Calculated properties

r2SCAN-D4/SMD//B3LYP-D4 gives the Si-H cleavage reaction between the F⁻ anion and silicon in aqueous media (cluster model: Si(SiH3)3-H) (cluster-continuum, 1 added explicit waters, etchant at 1 M, addition–elimination via an adduct) (remark: this method missed its lab check; with so few waters the barrier may be far off) a Gibbs energy barrier at 25 °C (largest rise from the reactants or any minimum reached first) of 67.2 kJ/mol and a log10 of the Eyring rate per bond in s⁻¹ (25 °C, 1 mol/L of etchant) of 1.0.
ωB97M-V/SMD//B3LYP-D4 predicts that aqueous H2O attack on the Si-O bond of the Si(C2H5)(CH3)2-OSiH3 cluster (silylated oxide or low-k film model) (extra explicit H2O: 3, medium: pure water, mechanism: direct with no adduct) (remark: this method missed its lab check) has a Gibbs energy barrier at 25 °C (largest rise from the reactants or any minimum reached first) of 136.1 kJ/mol and a log10 of the Eyring rate per bond in s⁻¹ (25 °C, in pure water) of -11.0.
PBE0-D3(BJ)/SMD//B3LYP-D4 predicts that the reaction in water of the HF2⁻ anion with the silicon nitride model compound Si(OH)3-NHSiH3 to break the Si–N bond (no further explicit waters, etchant at 1 mol/L, associative path) (remark: this method missed its lab check; with so few waters the barrier may be far off; ωB97M-V's Si-N barriers are far below those from measured etch rates) has a Gibbs energy barrier at 25 °C (largest rise from the reactants or any minimum reached first) of 47.2 kJ/mol and a log10 of the Eyring rate per bond in s⁻¹ (25 °C, 1 mol/L of etchant) of 4.5.
r2SCAN-D4/SMD//B3LYP-D4 predicts that the Si(C6H5)(OH)2-OSiH3 + HF + H3O⁺ Si-O bond-cleavage step in water, on a cluster model of a low-κ film or silane monolayer (associative mechanism, 3 additional explicit waters, preformed etchant complex at 1 mol/L) (remark: this method missed its lab check) has a Gibbs energy barrier at 25 °C (largest rise from the reactants or any minimum reached first) of 50.2 kJ/mol and a log10 of the Eyring rate per bond in s⁻¹ (25 °C, 1 mol/L of preassociated etchant) of 4.0.
ωB97M-V/C-PCM//B3LYP-D4 gives aqueous H2O2/HF oxidation of the Si-H bond, with Si(SiH3)(OH)2-H as a cluster model of silicon (1 mol dm⁻³ preassociated etchant, 3 further water molecules treated explicitly, oxidation in more than one elementary step) (remark: this method missed its lab check; probably too high, as this functional overestimates saddles with a long O-O bond) a Gibbs energy barrier at 25 °C (largest rise from the reactants or any minimum reached first) of 112.7 kJ/mol and a log10 of the Eyring rate per bond in s⁻¹ (25 °C, 1 mol/L of preassociated etchant) of -7.0.
PBE0-D3(BJ)/SMD//B3LYP-D4 gives HF/HCl-mediated aqueous cleavage of the B-O bond, borosilicate glass cluster model BF2-OSi(OH)3 (associative mechanism, 3 additional explicit waters, preformed etchant complex at 1 mol/L) (remark: this method missed its lab check; rough, as its top isn't a saddle) a Gibbs energy barrier at 25 °C (largest rise from the reactants or any minimum reached first) of 68.9 kJ/mol and a log10 of the Eyring rate per bond in s⁻¹ (25 °C, 1 mol/L of preassociated etchant) of 0.7.
ωB97M-V/SMD//B3LYP-D4 gives H3PO4-mediated aqueous cleavage of the Hf-O bond, doped/mixed HfO2 cluster model Hf(OH)3-OZr(OH)3 (1 M etchant, 3 extra explicit solvent waters, competing path to the lowest found, bond from metal to incoming group forms first) (remark: this method missed its lab check; a structure keeps a stray imaginary mode; the metal has fewer neighbors than in many solids, so may react far more easily than its film; the metal may hold too few waters; ωB97M-V's barriers on metals are below measured ones; forms with a further bridge, which can be much lower, were left out) a Gibbs energy barrier at 25 °C (largest rise from the reactants or any minimum reached first) of 59.0 kJ/mol.
PBE0-D3(BJ)/SMD//B3LYP-D4 predicts that aqueous In-As scission with HF as the etching species (In(OH)2(H2O)-AsH2 cluster for InAs) (4 additional explicit H₂O, etchant at 1 mol L⁻¹, path starting with binding of the new group at the metal center) (remark: this method missed its lab check; the metal has fewer neighbors than in many solids, so may react far more easily than its film; the metal may hold too few waters; ωB97M-V's barriers on metals are below measured ones) has a Gibbs energy barrier at 25 °C (largest rise from the reactants or any minimum reached first, even off the path) of 98.9 kJ/mol and a log10 of the Eyring rate per bond in s⁻¹ (25 °C, 1 mol/L of etchant) of -4.5.
PBE0-D3(BJ)/SMD//B3LYP-D4 predicts that HF2⁻ attack on Si(SiH3)3-H (a cluster representing silicon) with Si–H cleavage in water (no further explicit waters, etchant at 1 mol/L, associative path) (remark: this method missed its lab check; with so few waters the barrier may be far off) has a Gibbs energy barrier at 25 °C (largest rise from the reactants or any minimum reached first) of 80.6 kJ/mol and a log10 of the Eyring rate per bond in s⁻¹ (25 °C, 1 mol/L of etchant) of -1.3.
ωB97M-V/SMD//B3LYP-D4 gives the aqueous oxidation of the Ge-Ge bond of Ge(OGeH3)(GeH3)2-GeH3 (a cluster model of germanium under its native oxide) by peracetic acid (3 extra explicit H2O, [etchant] = 1 M, multistep oxidation pathway) (remark: this method missed its lab check; probably too high, as this functional overestimates saddles with a long O-O bond; ωB97M-V's barriers for Ge and SiGe are far above those from measured etch rates) a Gibbs energy barrier at 25 °C (largest rise from the reactants or any minimum reached first) of 103.5 kJ/mol, a log10 of the Eyring rate per bond in s⁻¹ (25 °C, 1 mol/L of etchant) of -5.3 and a log10 of the second-order Eyring rate constant per bond in L mol⁻¹ s⁻¹ (25 °C, dilute limit) of -5.3.
r2SCAN-D4/SMD//B3LYP-D4 predicts that the wet-etch step in which aqueous HF2⁻ and NH4⁺ together break the Mo-O bond of the MoO3 model MoO2(OH)-OMoO2OH (3 more waters included explicitly, 1 mol dm⁻³ etchant with its components already associated, metal first takes up the new ligand) (remark: this method missed its lab check; a lower path may exist; the metal has fewer neighbors than in many solids, so may react far more easily than its film; the metal may hold too few waters; ωB97M-V's barriers on metals are below measured ones; forms with a further bridge, which can be much lower, were left out) has a Gibbs energy barrier at 25 °C (largest rise from the reactants or any minimum reached first) of 28.6 kJ/mol and a log10 of the Eyring rate per bond in s⁻¹ (25 °C, 1 mol/L of preassociated etchant) of 7.8.
ωB97M-V/SMD//B3LYP-D4 gives the aqueous oxidation of the Si-H bond of Si(CH3)3-H (a cluster model of hydrogen-rich SiC or SiCO) by HO2⁻ (3 further explicit waters, etchant at 1 mol/L, a second alternative to the lowest path found, multistep oxidation) (remark: this method missed its lab check) a Gibbs energy barrier at 25 °C (largest rise from the reactants or any minimum reached first) of 113.0 kJ/mol.